Computed values

SF₄ on a (2×2)-O overlayer at fcc hollows on Ir(111), θ_O = 1/4 ML, coverage 0.98 per nm², reacted: split into SOF2 (with O from the surface, on Ir) and 2 × F (on Ir), 2 S-F bonds opened by vdW-DF2 (remark: not checked against measurements; other products may be lower) → reactive adsorption energy relative to the gas-phase molecule (negative = exothermic) -1.40 eV